Calculated properties

Hf (P6_3/mmc), Si solute; optB86b-vdW on r2SCAN geometries (remark: the same calculation in r2SCAN missed its lab check on differences between solutes); equilibrium Ea for diffusion via vacancies, from the ground-state site 3.22 eV
Ga3-coordinated O that takes the place of an N dangling-bond atom near the interface of HfO2 deposited on GaN(0001), distance from interface 2 1.3 Å, within GaN, (000-1) N-face in contact with HfO2; HSE06 hybrid DFT (remark: one site in one model; shallow levels aren't counted); thermodynamically stable charge state for all Fermi levels in the GaN gap 0.00 e
adlayer of atomic Cu on Al/Cu-terminated η2-CuAl(001) (axes b < c < a), supercell area of 1.23 nm²; rev-vdW-DF2 (remark: not checked against measurements); adlayer formation energy per adsorbate at 0.8/nm², with bulk Cu as the reference state 0.56 eV; adlayer formation energy per adsorbate at 8.1/nm², with bulk Cu as the reference state 0.02 eV; adlayer formation energy per adsorbate at 20.3/nm², with bulk Cu as the reference state 0.09 eV; adlayer formation energy per adsorbate at 23.5/nm², with bulk Cu as the reference state 0.11 eV
gas-phase addition of SiH4 to Mo((CH3)3CN)2(N(CH3)2)2 giving Mo((CH3)3CNH)((CH3)3CN)(N(CH3)2)2(SiH3); PBE0-D3(BJ)//ωB97X-D3(BJ) (remark: not checked against measurements); ΔH‡(298 K) relative to separated reactants on the singlet surface 150.3 kJ mol⁻¹
silylated SiO2 (α-cristobalite, (101) face) with 2.4 –OSi(CH₃)₃ and 2.4 residual OH per nm², C atom (in a molecule with no bond to the surface; bonded to 3 H and O) of intact adsorbed Hf(MeCp)2Me(OMe), areal coverage of 0.61 per square nanometer; PBEsol ΔSCF on r2SCAN+rVV10 geometries (remark: its lab check passed, but had no case like this; one of several forms of this termination); EB(C 1s) (adsorbate-free surface E_vac = 0, calibrated to one experimental line) 290.31 eV
Cl atom transfer from adsorbed AlCl2I to the Al-terminated NiAl(100) surface, leaving AlClI*; optB88-vdW//rev-vdW-DF2 (remark: the same calculation in rev-vdW-DF2 missed its lab check); activation energy from the adsorbed reactant 0.27 eV; saddle-point energy with respect to the gaseous reactant -2.70 eV
In-Ga-O in the amorphous phase (In:Ga at. ratio 1:1), Ga atom (bonded to 4 O at 1.79 to 1.88 Å), pristine structure from quench run 8; HSE06 on r2SCAN geometries (remark: such values missed their lab check; a learned potential made the glass); ⁷¹Ga C_Q -19.7 MHz
a bilayer of GaSe-type GaInSe2 (Se-Ga-In-Se from the bottom) on GaSe-type GaInSe2 (Se-In-Ga-Se from the bottom) in AbbA BccB stacking, sites lettered from the bottom, anions in capitals; rev-vdW-DF2 (remark: not checked against measurements); electrostatic potential of the top vacuum region relative to the bottom one -21.8 mV; interlayer shear mode frequency in the rigid-layer approximation 13.5 cm⁻¹; layer-breathing mode (LBM) frequency for rigid layers 23.7 cm⁻¹; avg. ESP at upper-layer atoms minus avg. ESP at lower-layer atoms -22.9 mV
F⁻-induced Si-N bond cleavage of Si(NH2)2-NH within the Si(NH2)2NH(SiH2NH)3 ring in aqueous solution, modelling silicon nitride, associative pathway, 3 additional explicit waters, etchant concentration 1 mol/L; PBE0-D3(BJ)/SMD//B3LYP-D4 (remark: this method missed its lab check; ωB97M-V's Si-N barriers are far below those from measured etch rates); ΔG‡(25 °C, largest rise from reactants or any earlier minimum) 85.4 kJ mol⁻¹; log10 of the Eyring rate constant per bond (s⁻¹) at 25 °C and 1 M etchant -2.2
amorphous In-Ga-Zn oxide (In:Ga:Zn = 3:1:2), O atom (bonded to 1 Ga and 3 Zn; 3.60 Å from the defect) at an O vacancy with one H 2.8 Å away (charge -1; as H on metal; the missing O was bonded to 2 In, 1 Ga and 1 Zn; the metals nearest to the vacant site are In at 1.5 Å, In at 2.1 Å, Zn at 2.2 Å, Ga at 2.2 Å and Ga at 3.4 Å); HSE06 on r2SCAN geometries (remark: such values missed their lab check; a learned potential made the glass; metals trap two of the electrons, and in HSE06 such forms are almost never as stable as charge +1); ¹⁷O quadrupolar coupling constant C_Q -3.22 MHz
short-circuited Cr/BaTiO3/Cr heterostructure (tetragonal P4mm film, all layers (001)-oriented), 17 cation planes thick, ending in BaO, bcc Cr strained to fit the film, started as one domain, polarity named as it started; r2SCAN+rVV10 (remark: not checked against measurements); average out-of-plane polar cation–anion displacement in the bulk 0.14 Å
Mg_5 cluster on α-Al2O3(0001) hydroxylated with 15.3 bridging OH per nm², best structure from the search, no reaction with the substrate; r2SCAN+rVV10 (remark: this method missed its lab check; may include a change of the surface itself); E_detach (one atom to an isolated adatom) 0.49 eV
In-Ga-O in the amorphous phase (In:Ga at. ratio 2:1), In atom (bonded to 6 O; 2.48 Å from the defect) at an O vacancy (charge +2; the missing O was bonded to 2 In and 1 Ga; nearest metals Ga at 2.0 Å, In at 2.3 Å, In at 2.5 Å, Ga at 2.7 Å and In at 3.0 Å); r2SCAN meta-GGA (remark: such values missed their lab check, which had only other elements; a learned potential made the glass); ¹¹⁵In quadrupolar coupling constant C_Q -232 MHz; EFG tensor asymmetry 0.82
splitting of H2* into 2 H* on IrAl(110) terminated by both Al and Ir, with Cl precoverage of 8.8 per nm², supercell area of 1.02 nm²; harmonic transition-state theory on r2SCAN+rVV10//rev-vdW-DF2 (remark: the same calculation in rev-vdW-DF2 missed its lab check on clean surfaces' barriers; the barrier may be too low, as DFT didn't follow the whole path); log10 of the forward rate constant in s⁻¹ at 200 °C -5.4; log10 of the forward rate constant in s⁻¹ at 300 °C -2.8; log10 of the forward rate constant in s⁻¹ at 400 °C -1.1; log10 γ (reaction probability per gas-phase collision with the surface, no blocking by the layer, 300 °C) -14.5
GaP(110) at zero adsorbate coverage, etch step *GaBr + HBr(g) → *GaBr-Br + H (on 1 P), where Br is shared with Ga (HBr splitting its H-Br bond; once the site has reacted with 1 HBr), 1.25 nm² supercell; r2SCAN+rVV10 (remark: not checked against measurements; a barrierless path may exist; a higher saddle may lie on the way; the saddle covers only a later part of the step); energy barrier from the start of the reaction path 1.01 eV; TS energy relative to separated reactants -0.78 eV
bare Mo(110), C atom (in CH3Zn; bonded to 3 H and Zn) of reacted ZnMe2 (split into CH3Zn (on Mo) and CH3 (on Mo)), coverage 0.89 per nm²; RPBE ΔSCF on r2SCAN+rVV10 geometries (remark: its lab check passed, but had no case like this; other products may be lower; a charge-transfer final state, so the main line may lie higher); C 1s binding energy (referenced to the Fermi level, calibrated to one measured line) 283.02 eV
(111)-oriented bixbyite Y2O3 hydroxylated to 3.1 bridging OH per nm² and then covered with 3.1 adsorbed HCl per nm², 1.94 nm² supercell; r2SCAN+rVV10 (remark: a rebuilt layer, which a real surface needn't reach); nbb,broken per simulation cell 4
gaseous B(CF3)2, name: bis(trifluoromethyl)boron; binary-encounter-Bethe (BEB) theory on G0W0 levels//ωB97X-D3(BJ) (remark: not checked against measurements); total electron ionization cross section at 100 eV 11.4 Å²; total electron ionization cross section at 200 eV 10.5 Å²; total electron ionization cross section at 500 eV 6.98 Å²; total electron ionization cross section at 1000 eV 4.46 Å²
aluminum diffusion along the (001) Σ5 twist boundary in fcc Rh; r2SCAN meta-GGA (remark: this method missed its lab check); solute segregation energy from the preferred site in bulk rhodium (negative for binding) -0.13 eV
Si-O hydrolysis step in acidic wet etching of SiO2 (modeled by the Si(OH)F2-OSiH3 cluster) with aqueous H3O⁺, associative pathway, 4 additional explicit waters, etchant concentration 1 mol/L; r2SCAN-D4/SMD//B3LYP-D4 (remark: this method missed its lab check; probably too high, as the hydronium must stay beside the bond); ΔG‡(25 °C, largest rise from reactants or any earlier minimum) 57.8 kJ mol⁻¹; log10 of the Eyring rate constant per bond (s⁻¹) at 25 °C and 1 M etchant 2.7
rhombohedral LiNbO3 (R3c), Pb_Li; HSE06 hybrid DFT (remark: spin-orbit coupling matters here, and is left out; the host's gap is unsure); ε(+3/+1) − Ev 2.63 eV; Ec − ε(+3/+1) 2.50 eV
gas-phase ligand exchange Hf(N(CH3)2)3Cp + AlH3 → HfH(N(CH3)2)3 + AlH2Cp; ωB97M-V//ωB97X-D3(BJ) (remark: not checked against measurements); enthalpy change from reactants to products at 298 K 88.5 kJ mol⁻¹; reaction Gibbs energy ΔrG at 100 °C and 1 bar 73.6 kJ mol⁻¹; reaction Gibbs energy ΔrG at 200 °C and 1 bar 69.6 kJ mol⁻¹; reaction Gibbs energy ΔrG at 300 °C and 1 bar 65.6 kJ mol⁻¹; reaction Gibbs energy ΔrG at 400 °C and 1 bar 61.7 kJ mol⁻¹
decomposition of surface-bound CH2OH to surface-bound CHOH and hydrogen adatom on Ir(100); RPBE//rev-vdW-DF2 (remark: the saddle is mainly another motion than the bond's breaking); activation energy from the adsorbed reactant 0.24 eV
freestanding (001)-oriented ZrO2 thin film 6 cation layers thick, cut from the ferroelectric orthorhombic Pca2_1 phase, polar axis: c, cell: 1x2 (53 Å²), adsorbates per cell: 2 each of OH⁻ (positive face) and H⁺ (negative face), dopants per cell: 2 Sc on Zr sites (middle layers), O vacancies per cell: 1; r2SCAN on r2SCAN+rVV10 geometries (remark: not checked against measurements; the doped film is only metastable; includes a lasting rearrangement of the host; includes a rearrangement of a face); Sc solution energy with bixbyite Sc2O3 as source and monoclinic ZrO2 as sink 0.150 eV per Sc
transition state of the gas-phase protolysis Mo(N(CH3)2)4 + CH3CH(CH3)OH → Mo(CH3CH(CH3)O)(N(CH3)2)3 + HN(CH3)2, via the spin-singlet route; ωB97X-D3(BJ); interatomic distance R(Mo-N) of the cleaving bond 2.12 Å; Mayer bond order (MBO) of the Mo–N bond being broken 0.66; interatomic distance R(H-O) of the cleaving bond 1.26 Å; Mayer bond order (MBO) of the H–O bond being broken 0.44; length of the forming Mo–O bond 2.37 Å; MBO(Mo···O) for the bond being formed 0.32
TiSi2 (Fddd), Cl randomly substituted for Si, 11.9 defects per 100 lattice sites, i.e. 18% of the Si sublattice; DFT (PBEsol); density of states at the Fermi level 0.44 states/(eV atom)
Si-Si cleavage reaction between F⁻(aq) and the Si(OH)3-SiH2OH cluster model of silicon, associative pathway, 3 additional explicit waters, etchant concentration 1 mol/L; ωB97M-V/SMD//B3LYP-D4 (remark: this method missed its lab check); electronic energy change from the separated reactants to transition state 3 (hydrogen transfer) -41.5 kJ mol⁻¹
gaseous Rh(acac)(chd), name: (acetylacetonato)(1,3-cyclohexadiene)rhodium; binary-encounter-Bethe (BEB) theory on G0W0 levels//ωB97X-D3(BJ) (remark: not checked against measurements); electron-impact ionisation rate coefficient for Maxwellian electrons at kT = 2 eV 2e-15 m³/s; electron-impact ionisation rate coefficient for Maxwellian electrons at kT = 3 eV 1.2e-14 m³/s; electron-impact ionisation rate coefficient for Maxwellian electrons at kT = 5 eV 6.4e-14 m³/s; electron-impact ionisation rate coefficient for Maxwellian electrons at kT = 10 eV 2.9e-13 m³/s
Ni2Si (Pnma), argon trapped by the silicon vacancy; RPBE on rescaled r2SCAN geometries (remark: not checked against measurements; the whole cell distorts with the interstitial, so it may depend much on the cell's size; the small cell strains the interstitial, raising its energy); base-10 logarithm of the number of vacancies per host atom needed to bind half of the argon atoms at 100 °C -59.4; base-10 logarithm of the number of vacancies per host atom needed to bind half of the argon atoms at 400 °C -33.0; base-10 logarithm of the number of vacancies per host atom needed to bind half of the argon atoms at 800 °C -20.7
amorphous In-Zn oxide (In:Zn = 2:1), O atom (bonded to 2 In and 2 Zn at 1.95 to 2.21 Å), defect-free, quenched sample 5; HSE06 on r2SCAN geometries (remark: such values missed their lab check; a learned potential made the glass); ¹⁷O quadrupolar coupling constant C_Q 1.65 MHz
(111)-oriented bixbyite In2O3 with a bare surface, surface In atom (bonded to 5 O, and to O of the adsorbate; 0.9 Å below the adsorbate-free surface's top heavy atom) beside intact adsorbed MeOH, areal coverage of 0.56 per square nanometer; r2SCAN+rVV10; length of the shortest indium–oxygen bond 2.14 Å; d_max(In–O) 2.20 Å; distance from surface In to the bonded O atom of the adsorbate 2.33 Å
4H-SiC (P6_3mc), F_i–S_C center, charge-state-specific ground-state geometry; HSE06 hybrid DFT (remark: a charge isn't stable at this strain; not checked against measurements); ΔE_form (-2% biaxial strain, (001) plane, q = -1, EF at VBM) 861 meV